Ca3Ag6As4S12 (space group R3); DFT-r2SCAN; rigidity modulus 9 GPa; elastic modulus (E) 24 GPa
RbSr2Th2Ti4VO16 (space group P21/c); DFT-r2SCAN; area-averaged γ of the equilibrium crystal shape (ECS) 0.58 J m⁻²; Wulff area fraction of the main facet family 67 %; flatness of the minimum-surface-energy crystal shape 3.6; equilibrium crystal shape (ECS) elongation 1.04; equilibrium morphology sphericity 0.67; formation energy E_f of 5 nm NPs -3.315 eV atom⁻¹
LaTaO4 (space group P2/c); r2SCAN0; calculated bandgap energy 6.70 eV
NiNb4Se8 (space group P63/mmc); DFT-r2SCAN; calculated bandgap energy 0.00 eV
AgAlI3Br (space group Pnma); DFT-HSE06; calculated smallest direct gap 3.91 eV
KGe2(AsO4)3(02-27) slab (space group R-3); DFT-PBEsol; surface energy σ 0.65 J m⁻²
GeS2 (space group Pm); DFT-HSE06; calculated bandgap energy 0.73 eV [experiment: GeS2 (amorphous, glass): optical gap = 3.2 eV (approximate)]
Li7MgScHf6N12 (space group C2); DFT-HSE06; calculated band-gap energy (incl. SOC) 2.21 eV
Pt8Sn(2-1-11) slab (space group P-31m); DFT-r2SCAN; electron work function 5.49 eV
Hf9PdZn3Pb (space group P63/mmc); r2SCAN+rVV10; magnetization M 0.00 Bohr magnetons per atom
Mg6Zn7InTe7Se7 (space group R3), (10-17) surface; DFT-r2SCAN; surface energy σ 0.47 J m⁻²
V7Mn6Fe2(105) slab (space group I4/mmm); DFT-r2SCAN; electron work function 3.80 eV
Cu2S3 (space group P-3m1); DFT-r2SCAN; volumetric mass density 4.54 g cm⁻³; energy relative to competing phases 122 meV per atom; energy of cohesion 3.44 eV atom⁻¹; density of states at the Fermi level 0.51 per eV per atom
Ni2Pd4GaSi5 (space group Pmc21); DFT-r2SCAN; bulk modulus B0 164 GPa
NaCa3CeV3O13 (space group P1); r2SCAN+U; cell volume per atom 13.4 Å3/atom
RbSr2GdSn12O16 (space group P1); DFT-HSE06; calculated bandgap energy 2.18 eV
TaNiB (space group Cmcm); DFT-PBEsol; ΔEf -0.66 eV atom⁻¹
Ga6SnIO13F3 (space group Cm); G0W0 with spin-orbit coupling; calculated bandgap energy 2.37 eV
Y3CuO6 (space group P-1), (1-10) surface; DFT-r2SCAN; surface energy σ 0.96 J m⁻²
BaHfN2 (space group P63/mmc); r2SCAN+rVV10; ΔEf -1.51 eV atom⁻¹
Ca13Cd4O17 (space group P4/mmm); LAK; calculated smallest direct gap 1.87 eV
La4Y2O9 (space group C2/m); DFT-r2SCAN; volumetric mass density 6.27 g cm⁻³; energy relative to competing phases 41 meV per atom; energy of cohesion 7.01 eV atom⁻¹
normal spinel Mg2SnO4; DFT-r2SCAN; cell volume per atom 11.2 Å3/atom
YTa3N6 (space group P21/m); DFT-HSE06; calculated smallest direct gap 1.30 eV; calculated band-gap energy (incl. SOC) 1.29 eV